Calculated properties

Q: What does transition-state theory on HSE06-D3(BJ)//r²SCAN+rVV10 with a CCSD(T) cluster correction give for the reaction O-Si(SiCl3)Cl2* + H2O → O-SiCl2(OH)* + SiHCl3 (co-reactant's ligand exchange; following O-H* + Si2Cl6 → O-Si(SiCl3)Cl2* + HCl; the grafted Si is bonded to one O of the surface; SiCl3 = trichlorosilyl) on (101) face of α-cristobalite (SiO$_2$) bearing 4.9 single silanols (≡Si–OH) per square nanometre (cell area 1.63 nm²) (remark: r2SCAN+rVV10 missed its lab check on barriers; a higher saddle may lie on the way; other bonds change too)?
A: The decadic logarithm of the rate of passage over the barrier (s⁻¹ per empty site) starting from gas at 1 Torr and 100 °C is -16.1, the decadic logarithm of the rate of passage over the barrier (s⁻¹ per empty site) starting from gas at 1 Torr and 200 °C is -12.3, the decadic logarithm of the rate of passage over the barrier (s⁻¹ per empty site) starting from gas at 1 Torr and 300 °C is -9.9, the decadic logarithm of the rate of passage over the barrier (s⁻¹ per empty site) starting from gas at 1 Torr and 400 °C is -8.1, the log10 surface reaction rate constant (s⁻¹, from the adsorbed state, 100 °C) is -13.6 and the log10 surface reaction rate constant (s⁻¹, from the adsorbed state, 200 °C) is -8.1.

Task: estimate the r²SCAN result for diffusion of interstitial C in sinoite (Si$_2$N$_2$O) (path: the lowest for long-range travel along one line, charge -2) (remark: not checked against measurements).
Answer: diffusion barrier 2.19 eV

Q: What does HISS + transition-state theory with a kT/h prefactor give for V_O near the SiO$_2$/GaN interface on the polar faces of GaN (1.1 Å into the amorphous SiO2 from interface 2, the N face, (000-1), of GaN against SiO2, total charge 0, reaction: Si-Si + H2O → Si-OH + H-Si) (remark: one path at one site in one model; the bonds that change differ from those named; not checked against measurements)?
A: The base-10 logarithm of the zero-point-corrected forward rate in s⁻¹ at 125 °C is -13.9, the base-10 logarithm of the zero-point-corrected forward rate in s⁻¹ at 400 °C is -2.7, the log10(k$_{rev}$/s⁻¹) with zero-point energy correction at 125 °C is -11.2 and the log10(k$_{rev}$/s⁻¹) with zero-point energy correction at 400 °C is -1.1.

Task: estimate the r²SCAN+rVV10 result for the etch step (*Ge)3GeH + F2(g) → (*Ge)2GeHF + *GeF (F2 breaking the Ge-Ge back bond) on slab of Ge(111) whose top-layer atoms are each capped with one H (cell area 1.25 nm²).
Answer: ΔE$_{ZPE}$ for forming the product from the separated reactants 0.05 eV

Task: estimate the HSE06 result for O on N's site next to Si on Al's site in wurtzite AlN [P63mc] (charge -1, spin 1/2, about Cs symmetry, nucleus: N with 3 Al at 1.88 to 1.91 Å and 1 Si at 1.96 Å, 1.96 Å from the atom with the most spin, mean of 2 alike).
Answer: atomic p spin population ρ$_p$ (PAW sphere) 0.025 electrons

Task: estimate the rev-vdW-DF2 result for Co(EtCp)2 adsorbed on Si-terminated CoSi2(111) precovered with 6.1 Co per nm² (supercell area of 1.49 nm²).
Answer: shortest C–Co bond length between adsorbate and surface 2.16 Å, longest carbon-carbon bond length in the adsorbate 1.53 Å, internal C-H bond length of the adsorbate 1.14 Å and longest intra-adsorbate Co-C bond length 2.12 Å

Q: What does HSE06 give for the point defect Pd$_\text{Ge}$ in zincblende GeSi (remark: unreliable, as a larger cell changes the relaxation energy greatly)?
A: The relaxation energy for hole capture in charge state -1 is 0.18 eV.

Task: estimate the HSE06 result for Cl_O in an amorphous HfO$_2$/amorphous SiO$_2$ stack between TiN(001) electrodes with 1.7 excess O per nm² (11.3 Å from the electrode's outer plane at interface 1 (with the amorphous HfO2) and 0.9 Å from the boundary between the oxides, in the amorphous HfO2, at a site bonded to 3 Hf, 8.6×10¹³ per cm²) (remark: one site in one model; includes a wider rearrangement of the stack; a lone defect's would differ; not checked against measurements).
Answer: formation energy with E$_F$ at the electrode Fermi level, relative to Cl$_2$ and O$_2$ molecules 2.61 eV

Task: estimate the HSE06 on r²SCAN geometries result for an O atom (bonded to 3 In; 3.71 Å from the defect) at an O vacancy holding one H (charge +1; as H on metal; the missing O was bonded to 2 In and 1 Ga; nearest metals Ga at 1.9 Å, In at 1.9 Å, In at 2.5 Å, Ga at 2.9 Å and Zn at 3.0 Å) in a-In–Ga–Zn–O with cation ratio In:Ga:Zn = 2:3:1 (remark: such values missed their lab check; a learned potential made the glass).
Answer: C_Q (e²qQ/h) of ¹⁷O 6.37 MHz

Task: estimate the PBEsol ΔSCF on r²SCAN+rVV10 geometries result for an Al atom (in C2H6Al; bonded to 2 C, and to 2 O of the surface) of reacted AlMe3 (split into C2H6Al (on Al and O) and CH3 (on Al)) on α-Al$_2$O$_3$(1-102) after hydroxylation, with 4.1 OH/nm² in terminal and 4.1 OH/nm² in bridging positions (0.82 nm⁻² coverage) (remark: its lab check passed, but had no case like this; other products may be lower).
Answer: Al 2p3/2 binding energy shift relative to the substrate peak 0.21 eV

Q: What does PBEsol give for cubic rocksalt (B1) AlN with beryllium and silicon substituting 8.33% and 8.33% of the cations, respectively (zero pressure, one Al$_{40}$Be$_4$Si$_4$N$_{48}$ SQS) (remark: the same calculation in r2SCAN+rVV10 missed its lab check)?
A: The energy referenced to the wurtzite polymorph is 270.0 meV per formula unit.

Q: What does r²SCAN+rVV10 give for the reaction SiH2(g) + H* → SiH3* (insertion in a surface bond) at a surface N atom on H-covered (000-1) surface of GaN (75% H coverage of the top-layer atoms, lateral cell area 1.05 nm²) (remark: not checked against measurements; a structure isn't fully relaxed)?
A: The transition-state energy relative to the separated reactants is 0.10 eV.